When the (10-11) surface of Pt3Zn2 (R-3m) (4.8 Å film) is calculated with DFT (PBEsol), the γ_surf is 1.9 J/m^2.
We ran vdW-DF-cx on Ge1 Ni1 Si1 Ti1(100) (Pmn2_1) (7.7 Å film) and found that its calculated energy gap is 0.0 eV.
When a neutral B interstitial in La2Nb2O5S2 (I4/mmm) (33-atom cell) is calculated with DFT (PBEsol), the density of electronic states g(E) within roughly 0.4 eV on either side of the Fermi level is 0.110 states/eV per atom.
We ran DFT (r2SCAN) on Ir2 Pt1 Sc4(10-11) (R-3m) (7.7 Å film) and found that its nearest-neighbor distance averaged over all atoms is 2.623 Å, its extent of the slab's atomic coordinates along the surface normal is 6.725 Å and its shortest interatomic distance is 2.547 Å.
We ran DFT-LDA on ZrInTe (P4/nmm) and found that its density of electronic states g(E) within roughly 0.4 eV on either side of the Fermi level is 0.576 states/eV per atom.
We ran DFT (PBEsol) on a (001) film of Ir2O2F3 (about 11 Å thick (on the ordered crystal's own axes), with Br for the outermost F) and found that its nearest-neighbor distance averaged over all atoms is 1.984 Å, its z_max − z_min of the atomic positions is 11.79 Å and its distance from a substituted site to the nearest host atom in the film is 2.395 Å.
We ran vdW-DF-cx on Ni substituting for Si in A15 Mo3Si (Pm-3n) (1 in 8) (remark: doubtful: it includes the strain energy of another functional's geometry) and found that its ΔE_sub is 1.1 eV.
We ran HISS on a neutral magnesium antisite on the germanium site (Mg_Ge) in Ag2 Ge1 Mg1 Te4 (I-42m) (32-atom cell) and found that its calculated electronic gap between occupied and empty levels is 0.000 eV, its total spin magnetic moment of the cell is 2 μ_B and its largest single-site spin moment (m_max) is 0.156 μ_B.
When Ag2H2OFI (P21) is calculated with DFT (PBEsol), the unit-cell edge length a is 4.662 Å, the unit-cell parameter b is 7.618 Å and the unit-cell edge length c is 6.178 Å.
We ran hybrid DFT (HSE06) on a (11-20) surface slab of C2 Ti1 V1 (about 7 Å thick (on the ordered crystal's own axes), with Ta for the outermost V) and found that its calculated energy gap is 0.0 eV.
When Fe1 Sc4 Te1(001) (C2/c) (5.1 Å film) is calculated with PBEsol+DMFT, the largest local d moment surviving at long times in the paramagnet is 0.132 μ_B, the largest instantaneous d-shell magnetic moment is 1.712 μ_B and the quasiparticle mass renormalization is 1.036.
When a substitutional zirconium impurity at the scandium site (Zr_Sc) in Al1 Lu2 O6 Sc1 (R3) (1 in 4) is calculated with DFT (PBEsol), the ΔE_sub is 1.8 eV.